Simulation summary

Calculations on RhPtIn4 (P4/mmm) with r2SCAN meta-GGA yield an ε1 at 633 nm of -8.4 and an imaginary part of the dielectric function at 633 nm of 6.4.
Calculations on ScZr4N5 (I4/m) with r2SCAN meta-GGA yield an ε1 at 633 nm of -11 and an imaginary part of the dielectric function at 633 nm of 1.5.
With r2SCAN+rVV10, we obtain for Ca₃Te₂ (R-3m) an ε1 at 633 nm of 5.3 and an imaginary part of the dielectric function at 633 nm of 3.5.
Calculations on HfZr₃ (Imm2) with r2SCAN meta-GGA yield an ε1 at 633 nm of -3.1 and an imaginary part of the dielectric function at 633 nm of 31.
With r2SCAN meta-GGA, we obtain for La2Rh5Zn2Sn (P4/mbm) an ε1 at 633 nm of 2.8 and an imaginary part of the dielectric function at 633 nm of 19.
Calculations on Ir₃Si₂ (P-3m1) with r2SCAN meta-GGA yield an ε1 at 633 nm of 5.0 and an imaginary part of the dielectric function at 633 nm of 14.
Calculations on Ni₂CoSb (P4/mmm) with r2SCAN meta-GGA yield an ε1 at 633 nm of 0.53 and an imaginary part of the dielectric function at 633 nm of 21.
Calculations on Hf₄Mn₃Ru (P4/mmm) with r2SCAN meta-GGA yield an ε1 at 633 nm of 5.4 and an imaginary part of the dielectric function at 633 nm of 19.
Calculations on Sr₂Pt₄Ge₃Si (P-4m2) with r2SCAN meta-GGA yield an ε1 at 633 nm of -12 and an imaginary part of the dielectric function at 633 nm of 13.
Calculations on TbIrSi (Pnma) with r2SCAN meta-GGA yield an ε1 at 633 nm of 5.7 and an imaginary part of the dielectric function at 633 nm of 13.
Calculations on Mg₂Zn₂Al (P4/mbm) with r2SCAN meta-GGA yield an ε1 at 633 nm of -26 and an imaginary part of the dielectric function at 633 nm of 15.
With r2SCAN meta-GGA, we obtain for Fe₄RhPd₄ (I4/mmm) an ε1 at 633 nm of -5.6 and an imaginary part of the dielectric function at 633 nm of 33.
With r2SCAN meta-GGA, we obtain for SrAuZn₃ (I4mm) an ε1 at 633 nm of -18 and an imaginary part of the dielectric function at 633 nm of 14.
Calculations on FeCo₃ (Immm) with r2SCAN meta-GGA yield an ε1 at 633 nm of -1.1 and an imaginary part of the dielectric function at 633 nm of 14.
With r2SCAN meta-GGA, we obtain for Nb₆NiAs₂ (P-62m) an ε1 at 633 nm of 2.4 and an imaginary part of the dielectric function at 633 nm of 27.
Calculations on Zr3NiIrPdAl3 (P-6) with r2SCAN meta-GGA yield an ε1 at 633 nm of 6.1 and an imaginary part of the dielectric function at 633 nm of 26.
With r2SCAN meta-GGA, we obtain for PtTe (Cmcm) an ε1 at 633 nm of -5.9 and an imaginary part of the dielectric function at 633 nm of 13.
Calculations on Sc₂Ir₁₂P₇ (P-6) with r2SCAN meta-GGA yield an ε1 at 633 nm of 13 and an imaginary part of the dielectric function at 633 nm of 17.
With r2SCAN meta-GGA, we obtain for Zr2W2C3 (C2/m) an ε1 at 633 nm of 6.2 and an imaginary part of the dielectric function at 633 nm of 15.
With r2SCAN meta-GGA, we obtain for Rh₅B₄ (P6₃/mmc) an ε1 at 633 nm of 6.3 and an imaginary part of the dielectric function at 633 nm of 16.
With r2SCAN meta-GGA, we obtain for SrNiRhGe₂ (P4/nmm) an ε1 at 633 nm of -5.2 and an imaginary part of the dielectric function at 633 nm of 15.
With r2SCAN meta-GGA, we obtain for BaSrAgZn (F-43m) an ε1 at 633 nm of -2.4 and an imaginary part of the dielectric function at 633 nm of 6.8.
With r2SCAN meta-GGA, we obtain for Mg₂PdPt₉ (P4/mmm) an ε1 at 633 nm of -16 and an imaginary part of the dielectric function at 633 nm of 23.
With r2SCAN meta-GGA, we obtain for HfTiMnCo (F-43m) an ε1 at 633 nm of 10 and an imaginary part of the dielectric function at 633 nm of 24.
Calculations on Ba₂NiIrSi₂ (P-4m2) with r2SCAN+rVV10 yield an ε1 at 633 nm of -1.2 and an imaginary part of the dielectric function at 633 nm of 14.
Calculations on TaNb3Mo (Cm) with r2SCAN meta-GGA yield an ε1 at 633 nm of -3.7 and an imaginary part of the dielectric function at 633 nm of 23.
With r2SCAN meta-GGA, we obtain for RhIr₂Al₈ (Immm) an ε1 at 633 nm of 2.6 and an imaginary part of the dielectric function at 633 nm of 15.
Calculations on Mg2SbS (R-3m) with r2SCAN meta-GGA yield an ε1 at 633 nm of -1.9 and an imaginary part of the dielectric function at 633 nm of 4.9.
With r2SCAN+rVV10, we obtain for Sr₂Au₂SbP (P-6m2) an ε1 at 633 nm of 18 and an imaginary part of the dielectric function at 633 nm of 15.
Calculations on Sr₃Pd₄Sb₄ (Immm) with r2SCAN+rVV10 yield an ε1 at 633 nm of -1.8 and an imaginary part of the dielectric function at 633 nm of 9.1.
With r2SCAN meta-GGA, we obtain for Sr₂MgPt₄Ga₃ (P-4m2) an ε1 at 633 nm of -8.7 and an imaginary part of the dielectric function at 633 nm of 11.
Calculations on delta′-niobium nitride with r2SCAN meta-GGA yield an ε1 at 633 nm of 20 and an imaginary part of the dielectric function at 633 nm of 14.